Calculated properties

Calculations on Ta2Mo2CoIrRh2 [Pmmm] (2 + 2 superlattice) with HSE06 yield a density of states N(E) averaged over approximately EF ± 0.4 eV of 0.596 states/eV per atom.